Computed values

SiS2 (silicon(IV) sulfide) [C2/c]
functional: r2SCAN+rVV10
hole mass in the lightest direction: 1.44 mₑ
hole mass in the heaviest direction: 2.69 mₑ
distance from the holes' edge to the other spin's: 0.00 eV
holes' distance to the next band at their edge: 0.35 eV

K2GeSe3 [P2_1/c]
functional: r2SCAN+rVV10
hole mass in the lightest direction: 0.90 mₑ
hole mass in the heaviest direction: 24.64 mₑ
distance from the holes' edge to the other spin's: 0.00 eV
holes' distance to the next band at their edge: 0.11 eV